First-principles data

The reaction P=O + H2 → P(H)-OH of one molecule with one P=O bond in borophosphosilicate glass with three B and two P to 14 Si (modelled as Si28B6P4O75) (at one 1.46 Å bond picked for a low transition state, with the attacked P bonded to O at 1.46, O at 1.55, O at 1.57 and O at 1.57 Å, and the double bond's O to 1 P, in the product) was studied in r2SCAN+rVV10 (remark: the glass is a bond-switching model), where its distance from the attacked P to the double bond's O equals 1.72 Å, its distance from the attacked P to the molecule's attacking H equals 1.41 Å, its distance from the molecule's attacking H to the transferred H equals 2.13 Å and its distance from the double bond's O to the transferred H equals 0.97 Å.
The reaction P=O + H2 → P(H)-OH of one molecule with one P=O bond in phosphosilicate glass with one P to eight Si (modelled as Si32P4O74) (at one 1.45 Å bond picked as typical, with the attacked P bonded to O at 1.45, O at 1.55, O at 1.58 and O at 1.58 Å, and the double bond's O to 1 P, with the molecule beside it, before it reacts) was studied in r2SCAN+rVV10 (remark: the glass is a bond-switching model), where its distance from the attacked P to the double bond's O equals 1.45 Å, its distance from the attacked P to the molecule's attacking H equals 3.27 Å, its distance from the molecule's attacking H to the transferred H equals 0.75 Å and its distance from the double bond's O to the transferred H equals 2.96 Å.